Simulation summary

| Compound | Case | Method | Remark | ΔE_f (vs. Ir(s), CH4(g), H2(g)) [eV] |
|---|---|---|---|---|
| Ir(MeCp) adsorbed on Ir(111) precovered with 5.0 O per nm² | 1.61 nm² cell | optB88-vdW//rev-vdW-DF2 | the same calculation in rev-vdW-DF2 missed its lab check on clean surfaces | 5.27 |